| Formula | Symmetry | Method | Result |
|---|---|---|---|
| YbBiO4 | P2/c | r2SCAN meta-GGA | principal component of the electric field gradient at the bismuth site -20.7 ×10²¹ V/m²; EFG asymmetry (Bi) 0.02; abs(CQ) for Bi 211 MHz; highest Bi NQR frequency 35.1 MHz |
| La2In3Sn intermetallic | Pmm2, no. 25 | r2SCAN meta-GGA | intraband plasma frequency 3.24 eV; vF,rms 5.23 ×10⁵ m/s; λ × ρ0 25.7 ×10⁻¹⁶ Ω m²; minimum unscreened plasma frequency 2.75 eV; Drude plasma energy (maximum over directions) 3.54 eV; ρλ along the most favorable axis 21.9 ×10⁻¹⁶ Ω m² |